Relaxed structures from a DFT study of the reaction OH* → O* + H* (decomposition of an adsorbed fragment; the group's H moves to a surface N atom that is three or more bonds from its site, and its O atom bonds to a surface In atom that is two bonds from its site) at two bonded surface atoms (In-OH and N-H) on otherwise clean InN(11-20)

They can include metastable forms and reference structures, such as a clean host or a free molecule. Learned potentials proposed many of the starting structures, and made any amorphous part.

A slab (H18In40N40O), relaxed in r2SCAN+rVV10 with the first 32 atoms held:
99
Lattice="12.2549 0 0 0 11.4112 0 0 0 22.5" pbc="T T F"
H 4.277 2.294 6
H 10.405 2.294 6
H 1.85 5.147 6
H 7.978 5.147 6
H 4.277 8 6
H 10.405 8 6
H 1.85 10.852 6
H 7.978 10.852 6
H 1.5 2.487 6.607
H 7.627 2.487 6.607
H 4.628 5.34 6.607
H 10.755 5.34 6.607
H 1.5 8.193 6.607
H 7.627 8.193 6.607
H 4.628 11.046 6.607
H 10.755 11.046 6.607
In 1.021 0 7.436
In 7.149 0 7.436
N 1.021 2.165 7.436
N 7.149 2.165 7.436
In 5.106 2.853 7.436
In 11.234 2.853 7.436
N 5.106 5.018 7.436
N 11.234 5.018 7.436
In 1.021 5.706 7.436
In 7.149 5.706 7.436
N 1.021 7.87 7.436
N 7.149 7.87 7.436
In 5.106 8.558 7.436
In 11.234 8.558 7.436
N 5.106 10.723 7.436
N 11.234 10.723 7.436
In 4.054 0.038 9.192
In 10.182 0.038 9.193
N 4.11 2.202 9.231
N 10.24 2.201 9.231
In 2.069 2.893 9.196
In 8.199 2.896 9.196
N 2.017 5.056 9.233
N 8.135 5.057 9.234
In 4.06 5.743 9.198
In 10.178 5.74 9.195
N 4.109 7.905 9.23
N 10.24 7.903 9.229
In 2.068 8.595 9.196
In 8.199 8.595 9.19
N 2.014 10.758 9.23
N 8.143 10.758 9.225
N 7.161 7.918 10.945
In 1 0.047 10.976
In 7.136 0.043 10.973
N 1.049 2.215 10.97
N 7.178 2.209 10.967
In 5.134 2.888 10.972
In 11.252 2.894 10.979
N 5.084 5.055 10.98
N 11.217 5.061 10.964
In 1.006 5.752 10.984
In 7.135 5.755 11.004
N 1.041 7.918 10.968
In 5.123 8.611 10.972
In 11.245 8.6 10.979
N 5.08 10.778 10.965
N 11.212 10.768 10.962
N 8.178 10.725 12.731
In 4.061 0.041 12.782
In 10.191 0.033 12.778
N 4.085 2.218 12.767
N 10.222 2.193 12.761
In 2.048 2.901 12.792
In 8.2 2.908 12.787
N 2.053 5.063 12.781
N 8.131 5.058 12.761
In 10.169 5.725 12.767
In 4.083 5.765 12.753
N 4.075 7.906 12.752
N 10.215 7.888 12.757
In 2.049 8.604 12.787
In 8.172 8.561 12.774
N 2.031 10.765 12.761
In 6.985 0.098 14.31
In 0.836 0.174 14.338
In 5.323 2.924 14.335
In 0.804 5.883 14.321
In 5.295 8.723 14.311
In 11.391 8.727 14.337
In 11.388 3.014 14.355
N 7.202 2.136 14.508
N 5.186 5.038 14.5
N 11.169 5.059 14.544
N 1.046 7.917 14.544
N 7.166 7.914 14.518
N 5.053 10.765 14.538
N 11.192 10.768 14.539
N 1.05 2.217 14.552
In 7.279 5.825 14.634
H 4.684 5.313 15.347
H 9.273 5.115 15.939
O 8.333 4.977 16.127

A slab (H18In40N40O), relaxed in r2SCAN+rVV10 with the first 32 atoms held:
99
Lattice="12.2549 0 0 0 11.4112 0 0 0 22.5" pbc="T T F"
H 4.277 2.294 6
H 10.405 2.294 6
H 1.85 5.147 6
H 7.978 5.147 6
H 4.277 8 6
H 10.405 8 6
H 1.85 10.852 6
H 7.978 10.852 6
H 1.5 2.487 6.607
H 7.627 2.487 6.607
H 4.628 5.34 6.607
H 10.755 5.34 6.607
H 1.5 8.193 6.607
H 7.627 8.193 6.607
H 4.628 11.046 6.607
H 10.755 11.046 6.607
In 1.021 0 7.436
In 7.149 0 7.436
N 1.021 2.165 7.436
N 7.149 2.165 7.436
In 5.106 2.853 7.436
In 11.234 2.853 7.436
N 5.106 5.018 7.436
N 11.234 5.018 7.436
In 1.021 5.706 7.436
In 7.149 5.706 7.436
N 1.021 7.87 7.436
N 7.149 7.87 7.436
In 5.106 8.558 7.436
In 11.234 8.558 7.436
N 5.106 10.723 7.436
N 11.234 10.723 7.436
In 10.189 0.035 9.196
In 4.061 0.052 9.2
N 10.251 2.198 9.238
In 2.085 2.894 9.199
In 8.204 2.893 9.191
N 2.007 5.058 9.227
N 8.119 5.052 9.244
In 4.051 5.745 9.171
In 10.159 5.735 9.188
N 4.105 7.909 9.222
N 10.235 7.9 9.226
In 2.066 8.601 9.193
In 8.196 8.587 9.196
N 2.022 10.764 9.231
N 8.149 10.751 9.222
N 4.131 2.212 9.258
N 5.073 5.036 10.925
In 0.944 5.754 10.948
In 5.123 8.654 10.945
In 7.145 0.027 10.972
In 1.022 0.059 10.984
N 1.106 2.223 10.999
N 7.187 2.192 10.964
In 5.135 2.874 11.042
In 11.3 2.888 10.973
N 11.167 5.05 10.961
In 7.11 5.738 11.022
N 1.03 7.925 10.958
N 7.147 7.902 10.95
In 11.237 8.601 10.975
N 5.078 10.819 10.992
N 11.23 10.771 10.963
In 3.948 5.809 12.579
In 8.253 2.901 12.706
N 1.962 5.037 12.714
N 4.038 7.946 12.669
N 8.203 10.655 12.704
In 10.198 0.021 12.776
N 10.266 2.182 12.751
In 2.15 2.89 12.837
N 8.083 5.042 12.822
In 10.136 5.706 12.787
N 10.225 7.866 12.756
In 8.178 8.486 12.782
In 2.033 8.651 12.768
N 2.063 10.809 12.778
In 4.105 0.08 12.861
N 4.236 2.265 12.952
In 0.833 0.181 14.347
In 11.451 3.031 14.325
N 4.917 5.256 14.331
In 0.802 5.897 14.285
In 5.274 8.572 14.273
In 11.398 8.722 14.329
In 7.006 11.294 14.324
N 7.266 1.94 14.37
N 11.172 5.059 14.54
N 1.061 7.928 14.531
N 11.189 10.763 14.546
N 1.091 2.215 14.569
In 5.473 3.183 14.573
N 7.199 7.857 14.573
N 5.075 10.624 14.556
In 7.087 5.765 14.707
H 7.669 2.374 15.21
H 4.413 5.511 15.182
O 6.895 4.11 15.865
